| formula | symmetry | system | method | remark | cell spin magnetic moment [μB] |
|---|---|---|---|---|---|
| Ir2Rh9Co | P4/mmm | neutral B interstitial, 48-atom cell | r2SCAN | not the ground state; doubtful: two programs disagree under PBEsol | 12.19 |